First-principles data

DD-PBE0 on HSE06 geometries predicts that the C_Si–Ti_Si pair in β-trisilicon tetranitride (charge -3, spin 1/2, about C1 symmetry, nucleus: Ti with 4 N at 1.91 to 2.07 Å, part of the defect and with the most spin) (remark: transition-metal guests' couplings missed their lab check; much of the isotropic part may be the PAW potential's error; the orbital term is left out, and may be large) has an isotropic part of the ⁴⁷Ti hyperfine tensor of 45.9 MHz.
r2SCAN+rVV10//rev-vdW-DF2 predicts that atomic P adsorbed on Al/Cu-terminated η2-CuAl(001) (axes b < c < a) (remark: the same calculation in rev-vdW-DF2 missed its lab check) has a formation energy relative to PH3(g) and H2(g) of -1.37 eV.
LAK on r2SCAN geometries gives an In atom (neighbours O at 2.07, 2.09, 2.09, 2.16 and 2.59 Å; nearest metal Ga at 3.04 Å; 1.97 Å from the defect) at an O vacancy (charge +1; the missing O was bonded to 1 In and 2 Ga; nearest metals Ga at 1.8 Å, In at 2.0 Å, Ga at 2.2 Å, Zn at 3.0 Å and In at 3.2 Å) in amorphous InGaZnO_x (In/Ga/Zn molar ratio 2/3/1) (remark: not checked against measurements; a learned potential made the glass; the isotropic part lacks core polarization; this form is never the stable one in HSE06) a ¹¹⁵In isotropic hyperfine coupling constant of 700 MHz, a weakest principal hyperfine coupling to the indium-115 nucleus of 651 MHz, a principal ¹¹⁵In hyperfine coupling constant of intermediate magnitude of 657 MHz and a principal ¹¹⁵In hyperfine coupling constant of greatest magnitude of 792 MHz.
hybrid DFT (HSE06) gives the P_Si–V_Si pair in alpha-quartz silicon(IV) oxide (lowest-energy configuration for each charge state) (remark: depends on the cell's size; the supercell may bias an open shell's anisotropy; not checked against measurements) a Fermi level above E_V at which the stable charge state changes between +1 and 0, for a hydrostatic volume change of -1.5% of 2.607 eV, a Fermi level above E_V at which the stable charge state changes between +1 and 0, for a hydrostatic volume change of +1.5% of 2.521 eV, an ε(+1/0) − E_VBM at -2% biaxial (001) strain of 2.591 eV, a thermodynamic transition level (+1/0) relative to the valence band maximum, uniaxial stress along [100] giving -1% strain, energetically preferred orientation of 2.574 eV and a thermodynamic transition level (+1/0) relative to the valence band maximum, uniaxial stress along [100] giving +1% strain, energetically preferred orientation of 2.574 eV.
transition-state theory on r2SCAN on r2SCAN+rVV10 geometries predicts that one H2 molecule in a-LaAlO3 (remark: not checked against measurements; a learned potential made the glass; for the intact gas, which may also react with the glass; uncertain by an order of magnitude or more; a real film may be far more permeable; in some cells the gas reacts beyond the saddle, or a lower path may be missing) has a dilute-gas permeability at 25 °C (log10 of the value in mol/(m s Pa), median of 5 cells) of -40.0, a dilute-gas permeability at 200 °C (log10 of the value in mol/(m s Pa), median of 5 cells) of -30.3 and a dilute-gas permeability at 400 °C (log10 of the value in mol/(m s Pa), median of 5 cells) of -25.5.
hybrid DFT (HSE06) predicts that N on O's site next to N on O's site in cubic Y2O3 (Ia-3) (charge -1, spin 1/2, about C2 symmetry, nucleus: Y with 5 O at 2.24 to 2.37 Å and 1 N at 2.28 Å, 2.28 Å from the atom with the most spin, mean of 2 alike) (remark: this charge is never the stable one) has a net spin within the atom's Voronoi cell of -0.003 electrons, a s-orbital spin population in the atom's PAW sphere of -0.001 electrons, a p contribution to the site's PAW-sphere spin magnetisation of -0.001 electrons, an integrated d spin density inside the atomic PAW sphere of -0.004 electrons and a f-electron spin density integrated over the atomic PAW sphere of 0.001 electrons.
ωB97M-V/SMD//B3LYP-D4 gives the third transition state in the aqueous cleavage of the Si-O bond of Si(C(CH3)3)(OH)2-OSiH3 (a cluster model of a low-k film or a silane's monolayer) by H3PO4 (3 further explicit waters, etchant at 1 mol/L, associative path; at this point: H transfer) a WBI of the Si–O bond to the leaving group of 0.36, a central Si atomic charge (IAO) of 1.76 e and a q_IAO(leaving O) of -0.83 e.
DD-PBE0 gives one added water molecule (whole or as two hydroxyls) in amorphous In-Ga oxide (In:Ga = 2:1) (mean over sites beside voids) (remark: a learned potential made the glass; not checked against measurements, and a related check on crystals missed) an energy of two hydroxyls relative to the intact molecule of -0.61 eV.
DFT (r2SCAN) predicts that an O atom (bonded to 3 In; 3.55 Å from the defect) at interstitial H (charge -1; as H on metal; nearest metals In at 1.8 Å, In at 1.8 Å, In at 3.2 Å, In at 3.5 Å and In at 3.6 Å) in In-Zn-O in the amorphous phase (In:Zn at. ratio 2:1) (remark: such values missed their lab check; a learned potential made the glass; usually not the lowest form at this charge; includes a lasting rearrangement of the glass) has a ¹⁷O quadrupolar coupling constant C_Q of 5.93 MHz and a quadrupolar asymmetry of 0.42.
r2SCAN molecular dynamics gives the recoil ejection of OH from the surface of GaN(10-10) terminated by one OH per surface Ga atom and one H per surface N atom (single trajectory, recoil energy 5.243 eV, whole OH group kicked along the outward surface normal, 1 O–Ga bond to the surface, group's O atom 0.48 Å below the topmost atom, 0.99 nm² cell, 0 K) a ΔE_pot at 7.28 fs of 1.24 eV, a ΔE_pot at 15.85 fs of 2.66 eV, a ΔE_pot at 26.35 fs of 3.65 eV, a ΔE_pot at 39.85 fs of 4.23 eV, a ΔE_pot at 57.85 fs of 4.56 eV and a ΔE_pot at 78.85 fs of 4.73 eV.
RPBE on rescaled r2SCAN geometries predicts that cleavage through a sheet of Zn on Ir sites in the (111) plane of Ir (Fm-3m) (3.91 Zn per nm² or 1 per 4 primitive cells of the plane, neutral cell, cut between atomic planes 2.22 Å apart) (remark: the same calculation in r2SCAN missed its lab check) has a change in relaxed work of separation per Zn atom (bulk-to-surface segregation energy, negative if embrittling) of -0.33 eV and a relaxed (W_sep − W_sep,pure)/W_sep,pure of -4.9 %.
harmonic transition-state theory on rev-vdW-DF2 predicts that the reaction Rh(acac)(cod)* → Rh(acac)* + cod* on Rh(111) precovered with 5.1 H per nm² (1.57 nm² cell, acac: acetylacetonate, cod: 1,5-cyclooctadiene) (remark: this method missed its lab check on clean surfaces' barriers; any barrier to entering the layer is left out; only an estimate, as no saddle converged; may be too fast, as any rise to the separated fragments isn't counted) has a log10(reaction probability per collision from the gas) at 300 °C, site blocking by the layer ignored of 0.0.